With PBEsol+SOC, we obtain for cubic Ni$_2$NbMg (No. 225) a N(E) within ~0.2 eV of E$_F$ of 0.977 states/eV per atom.

With SCAN, we obtain for MgPd5Al4 (P4/mmm) (-3% biaxial strain in the (100) plane, other dimensions held) a N(E) within ~0.2 eV of E$_F$ of 0.314 states/eV per atom.

Calculations on monoclinic Ni$_3$HfSi$_4$ (No. 6) with LDA yield a N(E) within ~0.2 eV of E$_F$ of 0.391 states/eV per atom.

With N12, we obtain for orthorhombic V$_5$Si (No. 65) (pressurized to 5 GPa) a N(E) within ~0.2 eV of E$_F$ of 0.982 states/eV per atom.